Calculations on Li2Cd2Ti [P4/m] with WC yield a net magnetic moment μ of 0.32 Bohr magnetons per atom.
With r²SCAN, we obtain for the (10-10) surface plane of Al3NiTi2 [P63/mmc] (t_film = 13.2 Å) a net magnetic moment μ of 0.43 Bohr magnetons per atom.
With r²SCAN, we obtain for the (010) surface plane of Ga6Mn5 [Immm] (t_film = 9.2 Å) a net magnetic moment μ of 1.63 Bohr magnetons per atom.
Calculations on the (100) surface plane of GaRh2V [I4/mmm] (t_film = 7.8 Å) with GGA-PBEsol yield a net magnetic moment μ of 0.12 Bohr magnetons per atom.
With r²SCAN, we obtain for the (010) surface of Na2Li2NpO5 [Cm] (6.7 Å film) a net magnetic moment μ of 0.10 Bohr magnetons per atom.
With MVS, we obtain for a two-dimensional crystal of Pt2SSe5V [Cm] (2L) a net magnetic moment μ of 0.11 Bohr magnetons per atom.
Calculations on the (100) surface of InNiO3 [Pnma] (10.6 Å film) with HSE06 yield a net magnetic moment μ of 0.20 Bohr magnetons per atom.
With GGA-PBEsol, we obtain for the (110) surface of K2CuO2 [I4/mmm] (10.9 Å film) a net magnetic moment μ of 0.20 Bohr magnetons per atom.
With r²SCAN, we obtain for AlFe6Ir [C2/m] a net magnetic moment μ of 2.14 Bohr magnetons per atom.
Calculations on Ir2SnU2 [P4/mbm] with rVV10 yield a net magnetic moment μ of 0.54 Bohr magnetons per atom.
Calculations on the (110) surface plane of Al2CrMn [P4mm] (t_film = 4.1 Å) with optB86b-vdW yield a net magnetic moment μ of 0.12 Bohr magnetons per atom.
With r²SCAN, we obtain for the (0001) surface plane of neptunium trichloride [P63/m] (t_film = 4.2 Å) a net magnetic moment μ of 1.00 Bohr magnetons per atom.
Calculations on MnO6PbTe [P312] with PBEsol+SOC (remark: not the ground state) yield a net magnetic moment μ of 0.33 Bohr magnetons per atom.
Calculations on a film with its surfaces parallel to the (10-11) planes of In2Ti3 (roughly 8 Å in thickness, a {411} face of the cubic parent, outermost indium substituted with thallium) with MGGAC yield a net magnetic moment μ of 0.66 Bohr magnetons per atom.
With GGA-PBEsol, we obtain for AlCo2Si [P21] a net magnetic moment μ of 0.22 Bohr magnetons per atom.
Calculations on FeMn4Ti5 [P4/mmm] with BEEF-vdW yield a net magnetic moment μ of 0.28 Bohr magnetons per atom.
With r²SCAN, we obtain for CoFe3NiPt [Amm2] a net magnetic moment μ of 1.89 Bohr magnetons per atom.
Calculations on a two-dimensional crystal of rhombohedral chromium trichloride [R-3] (1-layer) with rev-vdW-DF2+SOC yield a net magnetic moment μ of 0.75 Bohr magnetons per atom.
With HSE06, we obtain for the (110) surface of Zr5RuCo4 [P4/mmm] (4.5 Å film) a net magnetic moment μ of 0.14 Bohr magnetons per atom.
Calculations on AlMn3Nb2 [P63/mmc] with HSE06 yield a net magnetic moment μ of 1.40 Bohr magnetons per atom.
With GGA-PBEsol, we obtain for B2 neptunium monotelluride a net magnetic moment μ of 2.38 Bohr magnetons per atom.
Calculations on CrIrTi2 [Fm-3m] with GGA-PBEsol yield a net magnetic moment μ of 0.15 Bohr magnetons per atom.
With HSE06+D3, we obtain for F2MnS6 [C2/m] (remark: not the ground state) a net magnetic moment μ of 0.56 Bohr magnetons per atom.
With WC, we obtain for Mn2FeAs [F-43m] a net magnetic moment μ of 0.75 Bohr magnetons per atom.
With HSE06, we obtain for CsK2O4Os [I-4m2] a net magnetic moment μ of 0.12 Bohr magnetons per atom.
Calculations on Co4Hf5Pd [P4/mmm] with r2SCAN+rVV10 yield a net magnetic moment μ of 0.39 Bohr magnetons per atom.
Calculations on AlFe2Mo [Fm-3m] with LDA (remark: not the ground state) yield a net magnetic moment μ of 0.17 Bohr magnetons per atom.
With GGA-PBEsol, we obtain for Br6CsMnY [P312] a net magnetic moment μ of 0.56 Bohr magnetons per atom.
Calculations on the (100) surface plane of HfO6Pb2Ru [I4/m] (t_film = 5.6 Å) with HSE06 (remark: doubtful: the run may have ended in a false, metastable or unconverged electronic or spin state) yield a net magnetic moment μ of 0.00 Bohr magnetons per atom.
With GGA-PBEsol, we obtain for the (110) surface of CrMnIrSi [F-43m] (4.1 Å film) a net magnetic moment μ of 1.93 Bohr magnetons per atom.
Calculations on Co3NiSiGe [Pmn21] with LDA yield a net magnetic moment μ of 0.28 Bohr magnetons per atom.
With rVV10, we obtain for CoFeNi2Pt4 [I4/mmm] a net magnetic moment μ of 0.99 Bohr magnetons per atom.